Calculations on a Zn atom (bonded to 4 O; 3.51 Å from the defect) at interstitial H (charge -1; as H on metal; nearest metals Ga at 1.6 Å, Ga at 3.3 Å, Zn at 3.5 Å, Zn at 3.5 Å and Ga at 3.6 Å) in amorphous InGaZnO4 with a low mass density of 4.75 g cm⁻³ with r²SCAN (remark: such values missed their lab check; a learned potential made the glass; usually not the lowest form at this charge; includes a lasting rearrangement of the glass) yield a quadrupole coupling C_Q of ⁶⁷Zn of 18.2 MHz and a field-gradient asymmetry η of 0.75.